First-principles data

Q: What does r2SCAN give for Ir2InAl [P4/mmm]?
A: The interband ε2 (0.5 eV) is 38, the interband ε2 (0.75 eV) is 22, the interband ε2 (1 eV) is 15, the interband ε2 (1.25 eV) is 12, the interband ε2 (1.5 eV) is 9.9 and the interband ε2 (2 eV) is 11.

Task: estimate the r2SCAN result for Ca2Pd2Ga3 [C2/m].
Answer: permittivity at 633 nm (ε1) -3.6 and permittivity at 633 nm (ε2) 16